Computed values

Within DFT (r2SCAN), a neutral La vacancy in La3Pd4Zn4 (Immm) (site 4j at 0.5 0 0.37, La-rich) is found to have a defect formation enthalpy ΔH$_f$ of 2.92 eV.
Within DFT (r2SCAN), a neutral Y vacancy in Y3RuSi3 (C2/m) (site 4i at 0.1 0 0.92, Y-rich) is found to have a defect formation enthalpy ΔH$_f$ of 3.30 eV.
A neutral vacancy on the O sublattice in Ti$_4$Sr$_3$BaO$_{12}$ (#123) (2h site at (0.5, 0.5, 0.25), O-rich conditions) was studied in DFT (r2SCAN), where its defect formation enthalpy ΔH$_f$ equals 4.69 eV.
A neutral vacancy on the Al sublattice in Al$_3$GaP$_4$ (#215) (Al-rich limit) was studied in DFT (r2SCAN), where its defect formation enthalpy ΔH$_f$ equals 5.42 eV.
A neutral In vacancy in YPt4In4 (P63/mmc) (site 4f at 1/3 2/3 0.54, In-rich) was studied in DFT (r2SCAN), where its defect formation enthalpy ΔH$_f$ equals 2.10 eV.
A neutral vacancy on the Sn sublattice in SnSr$_2$S$_4$ (#40) (Sn-rich limit) was studied in r2SCAN+rVV10 (remark: ends as S on Sn's site beside a vacancy of S), where its defect formation enthalpy ΔH$_f$ equals 3.53 eV.
Within DFT (r2SCAN), a neutral vacancy on the Sn sublattice in SnIrNb (#216) (Sn-rich limit) is found to have a defect formation enthalpy ΔH$_f$ of 5.31 eV.
A neutral vacancy on the O sublattice in SnBi$_{12}$O$_{20}$ (#197) (8c site (0.39, 0.39, 0.39), under O-rich conditions) was studied in DFT (r2SCAN), where its defect formation enthalpy ΔH$_f$ equals 2.56 eV.